Simulation summary

DFT-PBEsol gives a substitutional boron impurity at the carbon site in 4H-silicon carbide [P6_3mc] (4H, C(k) site, neutral charge state, 1 unpaired electron) (remark: rough, as its electronic state depends on the k-points; the force constants are rough; sensitive to a small gap between the defect's levels) a B–Si stretching force constant for the nearest Si atom of 13.7 eV/Å² and a bond-stretching force constant between boron and each of its 2nd to 4th closest silicon atoms of 9.9 eV/Å².